Computed values

Calculations on an unsupported nanowire of diameter 1.15 nm with its axis along [100], made of osmium monosilicide (space group Pm-3m, No. 221) (24 atoms per repeat, as Os12Si12, 300 K, current along the wire) with PBEsol on rescaled r2SCAN geometries (remark: not checked against measurements; run without spin, though it may be magnetic) yield a ballistic conductance Gb with EF shifted by -0.2 eV of 10.0 G₀, a ballistic conductance Gb with EF shifted by -0.1 eV of 10.2 G₀, a ballistic conductance Gb with EF shifted by +0.1 eV of 11.7 G₀ and a ballistic conductance Gb with EF shifted by +0.2 eV of 11.3 G₀.

With RPBE on rescaled r2SCAN geometries, we obtain for a free-standing 0.43 nm diameter [0001] nanowire of WC (space group P-6m2) (4 atoms per repeat, as W2C2, 300 K, current along the wire) (remark: not checked against measurements; partly reconstructed from the ideal cut; a lower magnetic state may have been missed; another spin state competes) a ballistic conductance Gb with EF shifted by -0.2 eV of 3.33 G₀, a ballistic conductance Gb with EF shifted by -0.1 eV of 3.04 G₀, a ballistic conductance Gb with EF shifted by +0.1 eV of 3.42 G₀ and a ballistic conductance Gb with EF shifted by +0.2 eV of 3.58 G₀.

Calculations on an unsupported nanowire of diameter 1.07 nm with its axis along [2-1-10], made of tantalum disilicide (space group P6222, No. 180) (30 atoms per repeat, as Ta10Si20, 300 K, current along the wire) with PBEsol + non-self-consistent spin-orbit coupling on rescaled r2SCAN geometries (remark: not checked against measurements; partly reconstructed from the ideal cut; functionals differ widely on its moments) yield a ballistic conductance of 2.49 G₀, a Sharvin conductance per unit cross section GSh/A of 0.215 ×10¹⁵ S/m², a ballistic G/A as a fraction of the bulk value of 0.577 and a conductivity relative to bulk at the same constant relaxation time of 0.182.

With PBEsol on rescaled r2SCAN geometries, we obtain for an unsupported nanowire of diameter 0.59 nm with its axis along [111], made of trimolybdenum silicide (space group Pm-3n, No. 223) (16 atoms per repeat, as Mo12Si4, 300 K, current along the wire) (remark: not checked against measurements; functionals differ widely on its moments) a ballistic conductance Gb with EF shifted by -0.2 eV of 0.786 G₀, a ballistic conductance Gb with EF shifted by -0.1 eV of 0.415 G₀, a ballistic conductance Gb with EF shifted by +0.1 eV of 0.567 G₀ and a ballistic conductance Gb with EF shifted by +0.2 eV of 0.393 G₀.

Calculations on an unsupported nanowire of diameter 0.86 nm with its axis along [110], made of triniobium aluminide (space group Pm-3n, No. 223) (24 atoms per repeat, as Al6Nb18, 300 K, current along the wire) with PBEsol on rescaled r2SCAN geometries (remark: not checked against measurements; functionals differ widely on its moments) yield a ballistic conductance Gb with EF shifted by -0.2 eV of 1.44 G₀, a ballistic conductance Gb with EF shifted by -0.1 eV of 1.28 G₀, a ballistic conductance Gb with EF shifted by +0.1 eV of 1.11 G₀ and a ballistic conductance Gb with EF shifted by +0.2 eV of 0.715 G₀.

With PBEsol on rescaled r2SCAN geometries, we obtain for an unsupported nanowire of diameter 1.03 nm with its axis along [10-10], made of Pt2Al3 (space group P-3m1, No. 164) (38 atoms per repeat, as Al22Pt16, 300 K, current along the wire) (remark: not checked against measurements) a ballistic conductance Gb with EF shifted by -0.2 eV of 4.16 G₀, a ballistic conductance Gb with EF shifted by -0.1 eV of 4.88 G₀, a ballistic conductance Gb with EF shifted by +0.1 eV of 4.69 G₀ and a ballistic conductance Gb with EF shifted by +0.2 eV of 4.25 G₀.

Calculations on an unsupported nanowire of diameter 1.05 nm with its axis along [100], made of Al3Hf (space group I4/mmm, No. 139) (D022 structure, 20 atoms per repeat, as Al15Hf5, 300 K, current along the wire) with RPBE on rescaled r2SCAN geometries (remark: not checked against measurements; partly reconstructed from the ideal cut) yield a ballistic conductance Gb with EF shifted by -0.2 eV of 6.48 G₀, a ballistic conductance Gb with EF shifted by -0.1 eV of 6.41 G₀, a ballistic conductance Gb with EF shifted by +0.1 eV of 6.62 G₀ and a ballistic conductance Gb with EF shifted by +0.2 eV of 6.78 G₀.

With r2SCAN meta-GGA, we obtain for an unsupported nanowire of diameter 0.82 nm with its axis along [100], made of hafnium disilicide (space group Cmcm, No. 63) (12 atoms per repeat, as Hf4Si8, 300 K, current along the wire) (remark: not checked against measurements; partly reconstructed from the ideal cut) a ballistic conductance Gb with EF shifted by -0.2 eV of 3.81 G₀, a ballistic conductance Gb with EF shifted by -0.1 eV of 3.33 G₀, a ballistic conductance Gb with EF shifted by +0.1 eV of 2.80 G₀ and a ballistic conductance Gb with EF shifted by +0.2 eV of 2.84 G₀.

Calculations on an unsupported nanowire of diameter 1.07 nm with its axis along [0001], made of titanium (space group P63/mmc, No. 194) (24 atoms per repeat, 300 K, current along the wire) with r2SCAN meta-GGA (remark: not checked against measurements; magnetic here, unlike the bulk, perhaps spuriously; functionals differ widely on its moments) yield a ballistic conductance Gb with EF shifted by -0.2 eV of 5.92 G₀, a ballistic conductance Gb with EF shifted by -0.1 eV of 3.49 G₀, a ballistic conductance Gb with EF shifted by +0.1 eV of 6.23 G₀ and a ballistic conductance Gb with EF shifted by +0.2 eV of 7.84 G₀.

With RPBE on rescaled r2SCAN geometries, we obtain for an unsupported nanowire of diameter 0.98 nm with its axis along [001], made of Cu3Al (space group Pmmn, No. 59) (with the a axis shorter than b, 28 atoms per repeat, as Al7Cu21, 300 K, current along the wire) (remark: not checked against measurements; very sensitive to the Fermi level) a ballistic conductance of 5.17 G₀, a Sharvin conductance per unit cross section GSh/A of 0.508 ×10¹⁵ S/m², a ballistic G/A as a fraction of the bulk value of 0.543 and a conductivity relative to bulk at the same constant relaxation time of 0.362.

With r2SCAN meta-GGA, we obtain for an unsupported nanowire of diameter 1.83 nm with its axis along [110], made of ruthenium aluminide (space group Pm-3m, No. 221) (84 atoms per repeat, as Al42Ru42, 300 K, current along the wire) (remark: not checked against measurements; magnetic here, unlike the bulk, perhaps spuriously; functionals differ widely on its moments; the k-mesh may miscount a channel) a ballistic conductance of 16.6 G₀, a Sharvin conductance per unit cross section GSh/A of 0.486 ×10¹⁵ S/m², a ballistic G/A as a fraction of the bulk value of 0.357, a conductivity relative to bulk at the same constant relaxation time of 0.150 and a ballistic conductance fraction max(G↑, G↓)/(G↑ + G↓) of 50 %.

Calculations on an unsupported nanowire of diameter 0.97 nm with its axis along [10-10], made of niobium disilicide (space group P6222, No. 180) (42 atoms per repeat, as Nb14Si28, 300 K, current along the wire) with r2SCAN meta-GGA (remark: not checked against measurements) yield a ballistic conductance of 2.58 G₀, a Sharvin conductance per unit cross section GSh/A of 0.270 ×10¹⁵ S/m², a ballistic G/A as a fraction of the bulk value of 0.785 and a conductivity relative to bulk at the same constant relaxation time of 0.575.

With PBEsol on rescaled r2SCAN geometries, we obtain for an unsupported nanowire of diameter 0.95 nm with its axis along [001], made of titanium disilicide (space group Cmcm, No. 63) (18 atoms per repeat, as Ti6Si12, 300 K, current along the wire) (remark: not checked against measurements; its moments gain little, and may vanish with more k-points) a ballistic conductance Gb with EF shifted by -0.2 eV of 5.92 G₀, a ballistic conductance Gb with EF shifted by -0.1 eV of 5.50 G₀, a ballistic conductance Gb with EF shifted by +0.1 eV of 2.41 G₀ and a ballistic conductance Gb with EF shifted by +0.2 eV of 4.34 G₀.

With PBEsol on rescaled r2SCAN geometries, we obtain for an unsupported nanowire of diameter 1.58 nm with its axis along [100], made of titanium trialuminide (space group I4/mmm, No. 139) (D022 structure, 48 atoms per repeat, as Al36Ti12, 300 K, current along the wire) (remark: not checked against measurements; functionals differ widely on its moments) a ballistic conductance Gb with EF shifted by -0.2 eV of 8.87 G₀, a ballistic conductance Gb with EF shifted by -0.1 eV of 8.76 G₀, a ballistic conductance Gb with EF shifted by +0.1 eV of 8.90 G₀ and a ballistic conductance Gb with EF shifted by +0.2 eV of 9.31 G₀.

Calculations on an unsupported nanowire of diameter 1.01 nm with its axis along [100], made of tantalum carbide (space group Fm-3m, No. 225) (32 atoms per repeat, as Ta16C16, 300 K, current along the wire) with PBEsol on rescaled r2SCAN geometries (remark: not checked against measurements) yield a ballistic conductance of 9.99 G₀, a Sharvin conductance per unit cross section GSh/A of 0.981 ×10¹⁵ S/m², a ballistic G/A as a fraction of the bulk value of 1.03 and a conductivity relative to bulk at the same constant relaxation time of 0.701.

With RPBE on rescaled r2SCAN geometries, we obtain for an unsupported nanowire of diameter 1.32 nm with its axis along [100], made of ScAl (space group Pm-3m, No. 221) (24 atoms per repeat, as Al12Sc12, 300 K, current along the wire) (remark: not checked against measurements) a ballistic conductance of 7.87 G₀, a Sharvin conductance per unit cross section GSh/A of 0.437 ×10¹⁵ S/m², a ballistic G/A as a fraction of the bulk value of 1.15, a conductivity relative to bulk at the same constant relaxation time of 0.744 and a majority-spin fraction of the ballistic conductance of 50 %.

Calculations on a free-standing 0.63 nm diameter [100] nanowire of Ta2Si (space group I4/mcm) (12 atoms per repeat, as Ta8Si4, 300 K, current along the wire) with r2SCAN meta-GGA (remark: not checked against measurements; magnetic here, unlike the bulk, perhaps spuriously) yield a ballistic conductance of 1.27 G₀, a Sharvin conductance per unit cross section GSh/A of 0.316 ×10¹⁵ S/m², a ballistic G/A as a fraction of the bulk value of 0.768, a conductivity relative to bulk at the same constant relaxation time of 0.785 and a majority-spin fraction of the ballistic conductance of 51 %.

Calculations on an unsupported nanowire of diameter 1.52 nm with its axis along [111], made of iridium (space group Fm-3m, No. 225) (85 atoms per repeat, 300 K, current along the wire) with RPBE on rescaled r2SCAN geometries (remark: not checked against measurements) yield a ballistic conductance Gb with EF shifted by -0.2 eV of 14.7 G₀, a ballistic conductance Gb with EF shifted by -0.1 eV of 13.1 G₀, a ballistic conductance Gb with EF shifted by +0.1 eV of 13.5 G₀ and a ballistic conductance Gb with EF shifted by +0.2 eV of 14.7 G₀.

Calculations on an unsupported nanowire of diameter 0.79 nm with its axis along [100], made of rhodium silicide (space group Pnma, No. 62) (20 atoms per repeat, as Rh10Si10, 300 K, current along the wire) with RPBE on rescaled r2SCAN geometries (remark: not checked against measurements; partly reconstructed from the ideal cut) yield a ballistic conductance Gb with EF shifted by -0.2 eV of 1.61 G₀, a ballistic conductance Gb with EF shifted by -0.1 eV of 1.86 G₀, a ballistic conductance Gb with EF shifted by +0.1 eV of 1.47 G₀ and a ballistic conductance Gb with EF shifted by +0.2 eV of 1.92 G₀.

Calculations on an unsupported nanowire of diameter 1.94 nm with its axis along [110], made of nickel monoaluminide (space group Pm-3m, No. 221) (102 atoms per repeat, as Al51Ni51, 300 K, current along the wire) with PBEsol on rescaled r2SCAN geometries (remark: not checked against measurements) yield a ballistic conductance Gb with EF shifted by -0.2 eV of 23.1 G₀, a ballistic conductance Gb with EF shifted by -0.1 eV of 23.0 G₀, a ballistic conductance Gb with EF shifted by +0.1 eV of 22.1 G₀ and a ballistic conductance Gb with EF shifted by +0.2 eV of 24.4 G₀.

With PBEsol + non-self-consistent spin-orbit coupling on rescaled r2SCAN geometries, we obtain for an unsupported nanowire of diameter 1.03 nm with its axis along [100], made of zirconium nitride (space group Fm-3m, No. 225) (32 atoms per repeat, as Zr16N16, 300 K, current along the wire) (remark: not checked against measurements) a ballistic conductance Gb with EF shifted by -0.2 eV of 8.53 G₀, a ballistic conductance Gb with EF shifted by -0.1 eV of 9.66 G₀, a ballistic conductance Gb with EF shifted by +0.1 eV of 10.3 G₀ and a ballistic conductance Gb with EF shifted by +0.2 eV of 11.1 G₀.

Calculations on an unsupported nanowire of diameter 0.45 nm with its axis along [2-1-10], made of rhenium (space group P63/mmc, No. 194) (3 atoms per repeat, 300 K, current along the wire) with PBEsol on rescaled r2SCAN geometries (remark: not checked against measurements; functionals differ widely on its moments) yield a ballistic conductance Gb with EF shifted by -0.2 eV of 4.11 G₀, a ballistic conductance Gb with EF shifted by -0.1 eV of 4.11 G₀, a ballistic conductance Gb with EF shifted by +0.1 eV of 4.00 G₀ and a ballistic conductance Gb with EF shifted by +0.2 eV of 3.95 G₀.

With PBEsol on rescaled r2SCAN geometries, we obtain for a free-standing 1.35 nm diameter [100] nanowire of CuAl2 (space group I4/mcm) (60 atoms per repeat, as Al40Cu20, 300 K, current along the wire) (remark: not checked against measurements; partly reconstructed from the ideal cut) a ballistic conductance of 7.46 G₀, a Sharvin conductance per unit cross section GSh/A of 0.400 ×10¹⁵ S/m², a ballistic G/A as a fraction of the bulk value of 0.420 and a conductivity relative to bulk at the same constant relaxation time of 0.173.

With RPBE on rescaled r2SCAN geometries, we obtain for an unsupported nanowire of diameter 0.64 nm with its axis along [100], made of palladium monosilicide (space group Pnma, No. 62) (12 atoms per repeat, as Pd6Si6, 300 K, current along the wire) (remark: not checked against measurements; gapped, so only thermal carriers conduct and the value is very unsure) a ballistic conductance of 1.12 G₀, a Sharvin conductance per unit cross section GSh/A of 0.267 ×10¹⁵ S/m², a ballistic G/A as a fraction of the bulk value of 0.460 and a conductivity relative to bulk at the same constant relaxation time of 0.141.